Within DFT-PBE, CuPt-ordered Ga₂PAs [R3m] ((0001) biaxial strain, ε = +2.25%) is found to have a calculated energy gap of 0.44 eV. As measured, unstrained GaP0.5As0.5 (alloy, F-43m) has a band gap of 2.05 eV. monoclinic MgCdGe₂O₄ [Pm] was studied in PBE0@PBE, where its calculated energy gap equals 3.65 eV.